| Formula | Symmetry | Case | Method | Remark | Result |
|---|---|---|---|---|---|
| (100) PuOF surface | No. 129 | film thickness 7.8 Å | DFT (PBEsol) | doubtful | computed band gap 0.0 eV |
| (100) Sc$_{5}$Bi$_{4}$Te surface | No. 87 | film thickness 9.3 Å | HSE06 hybrid DFT | doubtful: it includes the strain energy of another functional's geometry | surface energy 0.7 J/m² |
| Ca$_{2}$IrZn$_{6}$ | No. 164 | - | OFR2 | doubtful | density of states within about 0.2 eV of the Fermi level 0.334 states/eV per atom |
| (100) Ti$_{3}$MoC$_{4}$ surface | No. 139 | film thickness 10.7 Å | r2SCAN meta-GGA | - | surface energy 1.6 J/m² |
| B8 AlAs | - | sodium-for-aluminum substitution (Na$_{\mathrm{Al}}$), 2.78% Na substitution | HSE06 hybrid DFT | - | density of states within about 0.4 eV of the Fermi level 0.219 states/eV per atom |
| PuH3 | P-3m1 | Y substituting for Pu, 1 in 12 | r2SCAN meta-GGA | - | density of states within about 0.4 eV of the Fermi level 0.250 states/eV per atom; spin polarisation near the Fermi level 7.41 %; net spin moment of the cell 4.996 μB; largest spin moment on one atom 4.883 μB |
| LaPtRhGe$_{2}$ | - | slab cut parallel to the (100) plane, film thickness ~8 Å, plane indexed on the ordered lattice, Ir replacing the outermost Pt atoms | optB88-vdW | - | work function 4.1 eV |
| In2Ga2PSb3 | Cm | neutral P-on-Sb antisite (site 6 of 6), 48-atom cell, from the pure elements | PET-MAD-S 1.6 (machine-learned potential) | - | formation energy 0.0 eV |
| InSnVBr$_{6}$ | No. 149 | chlorine-for-bromine substitution (Cl$_{\mathrm{Br}}$), sublattice concentration 1/18 | HSE06 hybrid DFT | - | computed widest gap near the Fermi level 2.192 eV; computed gap between filled and empty levels 0.544 eV; net spin moment of the cell 6 μB; largest spin moment on one atom 2.573 μB |
| Cd$_{2}$HgSSe$_{2}$ | No. 156 | - | PET-OMat-S (machine-learned potential) | - | formation energy -0.5 eV per atom |
| (11$\bar{2}$0) La$_{2}$LuScO$_{6}$ surface | No. 156 | film thickness 7.4 Å | r2SCAN+rVV10 | - | computed smallest direct gap 3.332 eV |
| (100) Mg$_{3}$Pt$_{7}$ surface | No. 12 | film thickness 6.9 Å | DFT (PBEsol) | - | work function 4.2 eV |
| ordered In$_{0.5}$Al$_{0.5}$Se | No. 12 | - | HSE06 hybrid DFT | - | computed band gap 0.0 eV |
| ordered K$_{1.75}$Li$_{0.25}$O | No. 215 | - | r2SCAN meta-GGA | doubtful: the cell and its end members may not have kept one structure | energy of mixing from Li2O and K2O in the Fm-3m structure 119.5 meV/atom |
| V$_{2}$Co$_{3}$NiSi$_{6}$ | No. 160 | - | BEEF-vdW | - | density of states within about 0.4 eV of the Fermi level 0.445 states/eV per atom |
| (100) Ni$_{2}$CuIn surface | No. 139 | film thickness 7.7 Å | r2SCAN meta-GGA | - | density of states within about 0.2 eV of the Fermi level 0.579 states/eV per atom |
| Hf2RePt | Cmmm | - | r2SCAN meta-GGA | - | computed band gap 0.0 eV |
| (100) Fr$_{4}$TlBr$_{5}$ surface | No. 79 | film thickness 11.3 Å | DFT (PBEsol) | - | computed smallest direct gap 3.915 eV |
| (10$\bar{1}$0) Fe$_{2}$Co$_{2}$PtNi surface | No. 164 | film thickness 14.0 Å | HSE06 hybrid DFT | doubtful: the cells may be in different spin or electronic states, so their differences needn't come from the stated change | net magnetic moment 1.9 μB per atom |
| Ag2Al2Se3Te | C2 | Co substituting for Al, 12.5% Co | DD-r2SCANH | doubtful: the moment doesn't fit the electron count, so bands are partly filled on this k-mesh | computed widest gap near the Fermi level 1.722 eV; computed gap between filled and empty levels 0.000 eV; net spin moment of the cell 2.5 μB; largest spin moment on one atom 2.425 μB |
| rock-salt InP | - | calcium-for-indium substitution (Ca$_{\mathrm{In}}$), sublattice concentration 1/16 | DFT (PBEsol) | - | density of states within about 0.4 eV of the Fermi level 0.491 states/eV per atom |
| Heusler MnFe$_{2}$Al | No. 225 | - | DFT (PBEsol) | not the ground state | volume 11 Å³ per atom |
| (10$\bar{1}$0) Ba$_{6}$Pt$_{2}$Au surface | No. 162 | film thickness 6.8 Å | r2SCAN meta-GGA | - | mean distance to the nearest neighbour 2.994 Å; distance between the film's outermost nuclei 4.570 Å; shortest distance between two atoms 2.944 Å |
| monoclinic Pb3SSeTe | C2/m, #12 | - | SevenNet-0 (machine-learned potential) | without LO-TO splitting | highest zone-center phonon frequency 170 cm⁻¹ |